Simulation summary

trigonal Bi2Se in P-3m1 was studied in HSE06 hybrid DFT, where its calculated band gap equals 0.00 eV. rhombohedral AgF7Y2 in R-3m was studied in HSE06 hybrid DFT, where its calculated band gap equals 4.70 eV.